Calculated properties

Calculations on the (001) surface plane of Cd₂HgMgSe₄ [I4̄2m] (outermost layer half a layer of Cd, subsurface 2 Se) with r2SCAN+rVV10 yield a surface energy σ of 0.59 J m⁻². Calculations on Te on P's site next to a vacancy of P in zinc-blende GaP [F-43m] with r2SCAN meta-GGA (remark: Te_P–v_P can rearrange into a lower defect) yield a charge-state transition level (0/2+) referenced to the VBM of 0.53 eV.